DFT results

When an In atom (bonded to 5 O; 3.94 Å from the defect) at an O vacancy holding one H (charge -1; as H on metal; the missing O was bonded to 3 In and 1 Zn; nearest metals In at 1.7 Å, Zn at 2.1 Å, In at 2.5 Å, In at 2.6 Å and In at 3.4 Å) in amorphous phase of In-Ga-Zn-O with 5:1:3 cation stoichiometry is calculated with LAK on r2SCAN geometries (remark: such values missed their lab check, which had only other elements; a learned potential made the glass; it may ionize in a larger cell; metals trap two of the electrons, and in HSE06 such forms are almost never as stable as charge +1), the quadrupole coupling C_Q of ¹¹⁵In is -120 MHz.